DFT results

B2 MnPd (Pm-3m), +2.4% (001) biaxial strain, out-of-plane dimension fixed
functional: DFT (PBEsol)
remark: not the ground state; doubtful
⟨v_F⟩: 5.123 10⁵ m/s
elastic strain energy: 13.15 meV atom⁻¹